| compound | case | functional | remark | Zn 1s binding energy shift in the initial-state approximation, relative to the Zn mean in the pristine film [eV] | initial-state Zn 1s core-level shift (CLS) from the same atom's binding energy in the pristine structure [eV] |
|---|---|---|---|---|---|
| InGaZnO4 in a low-density amorphous state at 5.53 g/cm³ | Zn atom (bonded to 4 O; 2.86 Å from the defect) at interstitial H (charge -1; as H on metal; nearest metals Ga at 1.7 Å, Ga at 2.0 Å, Zn at 2.9 Å, Ga at 2.9 Å and Ga at 3.4 Å) | DFT (r2SCAN) | not checked against measurements; a learned potential made the glass; usually not the lowest form at this charge; includes a lasting rearrangement of the glass; without the cell's charged background, about 0.2 eV higher per unit of positive charge; with the core hole its sign may differ | -0.25 | -0.25 |